Si(001) 2x1 (rest of the surface covered with H), reaction InCl3(g) → InCl2* + Cl* (dissociative adsorption) at the two atoms of one dimer (bare Si and bare Si), periodic cell with a 2.36 nm² cross section by r2SCAN+rVV10 (remark: this method missed its lab check on barriers; a lower path may exist; no saddle was found) → activation barrier (from the start of the path) 0.00 eV
Si0.5Ge0.5(100), with OH on each dimer's Si and H on its Ge, on alternate sides of the row, etch step (*Ge)(*GeH)(*Si)Si(OH) + HF(g) + H2O(g) → (*Ge)(*GeH)SiF(OH) + *SiH + H2O(g) (HF breaking the Si-Si back bond, with H2O as the proton's relay), at the Si that starts bonded to O at 1.66, Si at 2.36, Ge at 2.40 and Ge at 2.47 Å, whose 2.36 Å bond breaks, 1.22 nm² cell by r2SCAN+rVV10 (remark: not checked against measurements; one random arrangement of the alloy) → co-adsorption energy of the two reactant molecules (negative if bound) -1.34 eV
H scission step AlH2(N(CH3)3)* → AlH(N(CH3)3)* + H* on the (111) facet of Ir by harmonic transition-state theory on r2SCAN+rVV10//rev-vdW-DF2 (remark: the same calculation in rev-vdW-DF2 missed its lab check on barriers) → log10 of the forward rate coefficient in s⁻¹ at 200 °C 11.9, log10 of the forward rate coefficient in s⁻¹ at 300 °C 12.2, log10 of the forward rate coefficient in s⁻¹ at 400 °C 12.3
dissociative attachment process e + AuCl(NH3) → Cl⁻ + Au(NH3) in the gas phase by PBE0-D3(BJ)//ωB97X-D3(BJ) (remark: not checked against measurements) → E_th (thermochemical, 0 K) 0.84 eV
H_O in a-InGaO (In:Ga = 1:5), charge: +1, H–Ga bonds: 1.58 Å and 1.75 Å, nearest O to H: 2.37 Å by r²SCAN (remark: a learned potential made the glass; this method's wavenumbers just missed their lab check) → ω_max of H (harmonic) 1911 1/cm, Bader net charge on hydrogen -0.42 e
amorphous SiO2 with 4.1 OH per nm², etch step (*O)3SiF + CF4(g) → (*O)2SiF2 + *OCF3 (CF4 breaking the Si-O back bond), at the Si that starts bonded to F at 1.56, O at 1.61, O at 1.62 and O at 1.63 Å, whose 1.63 Å bond breaks, 1.45 nm² cell by r2SCAN+rVV10 (remark: one patch of a glass that a learned potential made; one site of one small amorphous model; the surface is metastable, as it has a lower form) → slab HOMO energy vs. vacuum before the reaction step -8.03 eV, LUMO level of the slab before the etch step (E_vac = 0) -1.87 eV, out-of-plane dipole change per cell at the transition state (relative to the surface before reaction, positive outwards) -0.37 e Å
amorphous InGaZnO4 generated with a cooling rate of 270 K/ps, O atom (neighbours Ga at 1.82 Å (which has 4 O), In at 2.02 Å (5 O), Zn at 2.05 Å (4 O); 2.55 Å from the defect) at interstitial H (charge -1; as H on metal; nearest metals Zn at 1.7 Å, In at 2.0 Å, Zn at 2.1 Å, Ga at 2.7 Å and Ga at 3.4 Å) by HSE06 ΔSCF on r2SCAN geometries (remark: not checked against measurements; a learned potential made the glass; usually not the lowest form at this charge; without the cell's charged background, about 0.2 eV higher per unit of positive charge) → O 1s core-level shift (CLS) from the mean O binding energy in the pristine film -0.09 eV
gas-phase reaction Pt(CH2CHCH2)2 → PtH(CH2CHCH2) + CH2CCH2 by CCSD(T)//PBE0-D3(BJ) (remark: the same calculation in ωB97M-V missed its lab check on main-group barriers; the saddle lies below the separated products; a bond opens before this saddle, over an unknown barrier) → activation enthalpy at 298 K (one step) 131.8 kJ/mol